Simulation summary

When ZnPbF6 (R-3) (+2% uniaxial strain along [1-100]) is calculated with MACE-MPA-0 (machine-learned potential) (remark: without LO-TO splitting), the highest zone-center phonon is 499 cm-1.
We ran WC on Ba2InO3F (P4/nmm) (-2% biaxial strain in the (001) plane) and found that its energy relative to the unstrained cell is 7.426 meV/atom and its mean in-plane stress, positive in tension is -3.606 GPa.
When HfPdAl₂ (P4/mmm, No. 123) (in the HfPdGa₂ lattice) is calculated with rev-vdW-DF2, the calculated band gap is 0.00 eV.
When K2RbIrH6 (Fm-3m) is calculated with r2SCAN, the volume is 15.3 Å³/atom.
We ran EAM (force field) on CuAg (Pmmn) and found that its volume is 14.9 Å³/atom.
When MoV (Pm3̄m, No. 221) is calculated with LDA, the volume is 13.7 Å³/atom.
When ZnSnP₂ (P4̄m2, No. 115) (ε_biax = -1% in the (001) plane) is calculated with LDA, the calculated smallest direct gap is 0.445 eV. In experiments on unstrained ZnSnP2 (I-42d), the band gap is 1.66 eV (298 K, direct).
We ran M08-SO on HfSnO4 (I-4m2) (+0.8% biaxial strain in the (110) plane) and found that its calculated band gap is 7.63 eV.